Mg2GeAs2 (Cm, No. 8) by HSE06 => mean atomic volume 22.3 Å3/atom
Ba2NiIrBr (P-6m2, No. 187) by r2SCAN+rVV10 => mean atomic volume 28.3 Å3/atom
Rb2HfSe3 (C2/c) by G₀W₀@r2SCAN (with r2SCAN's spin-orbit coupling added) => lowest direct bandgap relative to the fundamental bandgap (one-shot GW with spin-orbit interaction) 0.00 eV
La6MoO12 (R-3, No. 148), temperature: 300 by Boltzmann equation in PET-MAD, on a structure that the potential relaxed and DFT didn't => off-diagonal share of the lattice thermal conductivity at 300 K in an MLIP-based BTE calculation 22 %, relative contribution of four-phonon processes to the scattering of heat-carrying modes at 300 K, from the Boltzmann transport equation with a machine-learned potential 5 %, MFP below which phonons contribute 50% of κ_lat at 300 K (ML potential, BTE) 28.7 nm
Hf2CP (P6_3/mmc, No. 194) by PBEsol => magnetic moment per atom 0.00 μ_B/atom
CsAgPbF6 (P312, No. 149) by r2SCAN => density 4.59 g/cm³, formation energy ΔEcp relative to the most competing phases 46 meV/atom, atomization energy per atom 3.43 eV/atom
Sr2Mg14Ga3 (R-3m, No. 166), wavelength: 350, thickness: 10 by PBEsol => smallest principal value of ħω_p 3.42 eV, principal plasma energy ratio ħω_p,mid/ħω_p,max 1, R(350 nm) 78 %, −ε1/ε2 at 350 nm 2.17, CIELAB L* 91, CIELAB a* 0.00
SrCu2Ge2 (I4/mmm, No. 139) by r2SCAN => solar absorptance of a flat surface 44 %, −ε1/ε2 at 633 nm 0.00, R(633 nm) 34 %, daylight transmittance at a film thickness of 10 nm 39 %, difference in %R between polarizations (λ = 633 nm) 4 points